| compound | symmetry | system | method | remark | result |
|---|---|---|---|---|---|
| Heusler Rh2CuSn | Fm-3m | (110) surface, 6.5 Å film | DFT (r2SCAN) | - | theoretical band gap 0.00 eV |
| Y6MnAs2 | P31m | Zn_As center, substitution level 1/6 | DFT (r2SCAN) | - | N(E) within ~0.4 eV of EF 0.586 states/eV per atom; spin polarization around the Fermi energy 24.14 %; total magnetic moment per cell 1.948 μB; largest atomic spin magnetic moment 3.873 μB |
| PtNiCu2 | P4mm | - | DFT (r2SCAN) | doubtful | c33 198.4 GPa; c44 111.1 GPa; largest atomic spin magnetic moment 0.706 μB; VRH Poisson's ratio 0.348; speed of sound (longitudinal, polycrystalline) 4.652 km s⁻¹; polycrystalline transverse sound velocity 2.246 km s⁻¹ |
| VMoO5 | P4/n | K_Mo center, substitution level 1/4 | DFT (PBEsol) | - | energy of substitution 3.95 eV |